DFT results

Compound; Symmetry; Case; Theory; Remark; Result
WTaN; #157; (10-10) surface, 9.0 Å thick; optB88-vdW; -; E_vac − E_F 4.48 eV
Hf3GeO8; #10; -; MVS; -; "calculated largest energy gap near the Fermi level 3.568 eV; calculated electronic gap between occupied and empty levels 3.568 eV"
Pt7Cu; Fm-3m; Co substituting for Cu, 1 in 4; PBEsol; doubtful; ΔE_sub 0.38 eV
Ga2Ba3; #127; neutral H_i center, cell size N_atoms = 40; HSE06; -; DOS within ~0.4 eV of E_F 0.891 states/eV per atom
Y4SeS7; #1; -; PBEsol; -; bulk modulus K 75 GPa
Al2Nb2Ti3; #166; -; SCAN+rVV10; -; volume 16.8 Å³/atom
LaTi2Rh2; I4/mmm; -; r²SCAN; -; volume 19.9 Å³/atom
In2Cs2As2O; #12; S_As center, substitution level 1/8; r²SCAN; -; "unit-cell edge length a 13.08 angstrom; unit cell dimension b 4.476 angstrom; c 8.458 angstrom; mean distance between the dopant and its 3 nearest neighbours 2.695 angstrom; volume change per atom 0.148 %"
AlMo4Si3Ge4; #44; -; r2SCAN+rVV10; -; volume 14.3 Å³/atom
Cd5ZnRu; #71; -; HSE06; -; ΔE_f 0.04 eV per atom
Y3Sc2InN6; P-3m1; neutral N interstitial, 36-atom cell, from the pure elements; HSE06; doubtful: it includes the strain energy of another functional's geometry; ΔE_f 2.88 eV
MoNbO5; #129; F_O center (next to 1 Nb), substitution level 1/20; PBEsol+U; -; DOS within ~0.4 eV of E_F 0.342 states/eV per atom
Ga4P3As; Cc; Si substituting for P (site 1 of 3), 1 in 12; r²SCAN; -; "unit-cell edge length a 7.718 angstrom; unit cell dimension b 13.50 angstrom; c 7.501 angstrom; mean distance between the dopant and its 4 nearest neighbours 2.389 angstrom; volume change per atom 0.454 %"
CaRhN; P4/mmm; (110) surface, 12.6 Å film; r²SCAN; -; "average nearest-neighbor distance 2.083 angstrom; distance between the top and bottom atomic planes of the slab 10.11 angstrom; minimum interatomic distance 1.872 angstrom"
delafossite InCuO2; -; S_O center, x_S = 6.25%; DD-r2SCANH; doubtful: differences from other cells or methods may come from unequal k-meshes, smearings or other settings; "calculated largest energy gap near the Fermi level 2.345 eV; calculated electronic gap between occupied and empty levels 2.345 eV"
SnCuHf; #139; Sb_Sn center, substitution level 1/10; r²SCAN; -; "unit-cell edge length a 4.010 angstrom; c 13.93 angstrom; mean distance between the dopant and its 9 nearest neighbours 2.800 angstrom; volume change per atom -0.066 %"